First-principles data

| compound | space group | system | functional | remark | result |
|---|---|---|---|---|---|
| alpha-GeTe | R3m | nickel replacing germanium (Ni_Ge) | HSE06 | - | distance from the Ni atom to its nearest neighbour, Te (charge 0) 2.68 Å; displacement of the Ni atom from the lattice site (charge 0) 0.03 Å; distance from the Ni atom to its nearest neighbour, Ge (charge -2) 2.40 Å; displacement of the Ni atom from the lattice site (charge -2) 2.73 Å |
| TiN(111)–orthorhombic Hf0.5Zr0.5O2–TiN(111) sandwich structure with its oxygen content raised by 5.6 atoms/nm² | - | O atom (bonded to 3 Ti at 2.19 to 2.21 Å and 2 Zr at 2.32 to 2.39 Å; 3.0 Å from the defect's centre; 1.4 Å outside the electrode's outer plane that the polarization points away from) at C on O's site (1.4 Å outside the electrode's outer plane that the polarization points away from) in a stack | PBEsol ΔSCF on r2SCAN geometries | atoms' shifts narrowly missed their lab check; one small model of the interface; the oxide has a head-to-head domain wall; the shift's zero is unsure by a few tenths of an eV | core-level O 1s binding-energy shift (relative to the mean line 3 to 5.5 Å from the metal in the orthorhombic Hf0.5Zr0.5O2 without the defect) -0.44 eV; initial-state part of the O 1s shift (relative to the mean line 3 to 5.5 Å from the metal in the orthorhombic Hf0.5Zr0.5O2 without the defect) 0.17 eV; final-state (screening) part of the O 1s shift (relative to the mean line 3 to 5.5 Å from the metal in the orthorhombic Hf0.5Zr0.5O2 without the defect) -0.61 eV |
| freestanding (100)-oriented HfO2 thin film 8 cation layers thick, cut from the ferroelectric orthorhombic Pca2_1 phase | - | bulk P along [001], 2 surface oxygen per face per 25 Å² cell replaced, each by 2 fluorine atoms | r2SCAN+rVV10 | not checked against measurements; the k-mesh can miss a band edge | ionisation energy (mean of both faces) 9.53 eV; electron affinity (mean of both faces) 4.49 eV; calculated band gap (counting any surface states) 5.04 eV |
| rock salt ZrP | - | - | TASK | not checked against measurements | Fermi surface area summed over both spins 32.5 Å⁻²; mean Fermi velocity 9.34 ×10⁵ m/s; density of states at the Fermi level 0.430 states/(eV atom) |
| a-In–Ga–Zn–O with cation ratio In:Ga:Zn = 5:1:6 | - | O atom (bonded to 1 In and 3 Zn at 2.00 to 2.10 Å), quenched structure 1, no defects | r²SCAN | such values missed their lab check; a learned potential made the glass | quadrupole coupling C_Q of ¹⁷O 2.75 MHz; field-gradient asymmetry η 0.51 |
| gas-phase DI channel e⁻ + SnH3I → 2e⁻ + SnH3⁺ + I | - | - | CCSD(T)//ωB97X-D3(BJ) | not checked against measurements | thermochemical threshold energy at 0 K 10.34 eV |
| β-Si3N4 | - | tin replacing silicon (Sn_Si), spin magnetic moments of 1 and 0 μB in charge states -1 and -2, respectively | DD-r2SCAN | one charge is never the lowest (negative U); it has rearranged away from the named sites | transition level above valence band (-1/-2) 3.99 eV; transition level below conduction band (-1/-2) 2.96 eV |
| α-cristobalite SiO2(101) with 4.9 single silanols per nm², after adsorbing 4.9 HCl per nm² | - | 1.63 nm² cell | r2SCAN+rVV10 | - | mean Bader charge before the modification (surface Si bonded to 1 Cl of the added atoms) 3.35 e; mean Bader charge after the modification (surface Si bonded to 1 Cl of the added atoms) 3.29 e; mean length of the intact back bonds to O before the modification (surface Si bonded to 1 Cl of the added atoms) 1.617 Å; mean length of the intact back bonds to O after the modification (surface Si bonded to 1 Cl of the added atoms) 1.612 Å |
| bare Co(0001) surface | - | reaction Ru(C6H6)(chd) → Ru(chd)* + C6H6* (Ru(C6H6)(chd) = (benzene)(1,3-cyclohexadiene)ruthenium), 0.84 nm² supercell, gas pressure 10 Pa | transition-state theory on r2SCAN+rVV10 | this method missed its lab check on sticking probabilities; a higher saddle may lie on the way; crowded by its periodic images; the saddle may be that of another motion | log10 of the reverse rate constant in s⁻¹ (250 °C) 2.0 |
| the gas-phase dissociative electron attachment e⁻ + TaCl2Br → TaClBr⁻ + Cl | - | - | B2GP-PLYP-D3(BJ)//ωB97X-D3(BJ) | not checked against measurements; a ground state's spin is unsure | thermochemical threshold energy at 0 K 3.17 eV |
| SiH3SiH2 on Ru/Si-terminated RuSi(110) (CsCl prototype) | - | - | rev-vdW-DF2 | a bond is so stretched that an adsorbate may be little more than its pieces; some starts fell apart, so it may be short-lived | net Bader charge on the adsorbate 0.41 e; work function change on adsorption (one adsorbate per 0.97 nm²) -0.01 eV; highest harmonic wavenumber of the adsorbate 2121 cm-1 |
| NH2 on Mo(110) with 10.7 preadsorbed F atoms per nm² | - | cell cross-section 1.12 nm^2 | r2SCAN+rVV10//rev-vdW-DF2 | the same calculation in rev-vdW-DF2 missed its lab check on clean surfaces; the layer has a lower arrangement that the search missed | formation energy (against NH3(g) and H2(g)) -1.26 eV; change in adsorption energy from the clean surface (positive if weaker) 0.04 eV |
| clean NiAl(110) slab | - | surface Ni atom (bonded to 6 Al and 4 Ni, and to Sn of the adsorbate; 0.1 Å below the adsorbate-free surface's top heavy atom) beside intact adsorbed Sn(NMe2)4, coverage 1.08 × 10¹⁴ cm⁻² | PBEsol ΔSCF on r2SCAN+rVV10 geometries | its lab check passed, but had no case like this; partly dissociated, with a bond stretched by over 18% | core-level Ni 2p3/2 binding energy (from the Fermi level, calibrated to one measured line) 852.94 eV; core-level Ni 2p3/2 binding-energy shift (relative to the substrate's own line) 0.07 eV |
| gas-phase electron-impact dissociative ionization TaO2I + e⁻ → I⁺ + TaO2 + 2e⁻ | - | - | ωB97M-V//ωB97X-D3(BJ) | not checked against measurements; includes a large, rough spin-orbit shift | thermochemical threshold energy at 0 K 13.50 eV |
| α-Al2O3 | R-3c | interstitial Rh, net spin 1 μB at charge 0 and 0 μB at charge -1 | HSE06 | one vibration describes it poorly; such barriers missed their lab check, and real ones can be far lower | classical capture barrier from the configuration-coordinate curves (electron capture at charge 0) 0.09 eV; Marcus capture barrier (electron capture at charge 0) 0.02 eV; Marcus capture barrier (hole capture at charge -1) 2.03 eV |
| amorphous InGaZnO4 cooled from the melt at 270 K/ps | - | O atom (bonded to 3 In; 2.77 Å from the defect) at an O vacancy holding one H (charge +1; as H on metal; the missing O was bonded to 2 In, 1 Ga and 1 Zn; nearest metals Ga at 1.8 Å, In at 2.2 Å, In at 2.3 Å, Zn at 2.4 Å and In at 3.6 Å) | LAK on r2SCAN geometries | such values missed their lab check; a learned potential made the glass; the sign means little, as η is near 1 | quadrupole coupling C_Q of ¹⁷O -3.86 MHz |